LiO(101̄0) [P6₃/mmc] on top of Cu₃AsS₄(010) [Pmn2₁] was studied in r2SCAN+rVV10, where its work of separation W_sep equals 0.27 J m-2, its d_min (film–substrate) equals 2.48 angstrom and its interface dipole potential step ΔV equals -1.34 eV. Within r2SCAN+rVV10, Mg₂V₂O₇(001) [P1̄] on top of MgF₂(100) [P4₂/mnm] is found to have a work of separation W_sep of 1.01 J m-2, a d_min (film–substrate) of 1.86 angstrom and an interface dipole potential step ΔV of -0.80 eV. Ni₂Si(101) [Pnma] on top of MgB₄(100) [Pnma] was studied in r2SCAN+rVV10 (remark: this method failed a lab check: work of separation), where its work of separation W_sep equals 2.39 J m-2. Within r2SCAN+rVV10, Pmn21 Cu2MgSiSe4(110) on P63mc AlN(10-10) is found to have a work of separation W_sep of 1.02 J m-2, a d_min (film–substrate) of 1.97 angstrom and an interface dipole potential step ΔV of 0.92 eV. Ag₂BaSnSe₄(001) [I222] on top of MgSb₂O₆(001) [P4₂/mnm] was studied in r2SCAN+rVV10, where its work of separation W_sep equals 0.88 J m-2, its d_min (film–substrate) equals 2.38 angstrom and its interface dipole potential step ΔV equals -0.31 eV. LuPd(110) [Pm3̄m] on top of Dy₂O₂Te(103) [I4/mmm] was studied in r2SCAN+rVV10 (remark: this method failed a lab check: work of separation), where its work of separation W_sep equals 1.35 J m-2. Ru(0001)/anti-anatase-structured Mo₂N(100) was studied in r2SCAN+rVV10 (remark: this method failed its lab check), where its work of separation W_sep equals 4.34 J m-2, its work of adhesion (capped at twice the metal surface energy) equals 4.34 J m-2 and its angle of contact equals 70 deg. LuVO₄(100) [I4₁/amd] on top of MoTe₂(0001) [P6₃/mmc] was studied in r2SCAN+rVV10, where its work of separation W_sep equals 0.38 J m-2, its d_min (film–substrate) equals 3.13 angstrom and its interface dipole potential step ΔV equals 0.22 eV. Within r2SCAN+rVV10, CuAl(112̄) [C2/m] on top of RbSmSe₂(101̄4) [R3̄m] (remark: this method failed a lab check: work of separation) is found to have a work of separation W_sep of 0.84 J m-2. Within r2SCAN+rVV10, ZnSe(110) [F4̄3m] on top of YScO₃(001) [Pnma] is found to have a work of separation W_sep of 1.30 J m-2, a d_min (film–substrate) of 1.95 angstrom and an interface dipole potential step ΔV of 0.88 eV. I-42d MgGeAs2(110) on I-42d CuInSe2(110) was studied in r2SCAN+rVV10, where its ideal work of separation equals 1.30 J m-2, its closest approach of atoms across the junction equals 2.35 angstrom and its interfacial dipole shift equals -0.14 eV. TiAl₃(112) [I4/mmm] on top of Y₂O₃(110) [Ia3̄] was studied in r2SCAN+rVV10 (remark: this method failed a lab check: work of separation), where its work of separation W_sep equals 1.19 J m-2.